[r²SCANh] Ti2SiN (space group P63/mmc): calculated band gap = 0.00 eV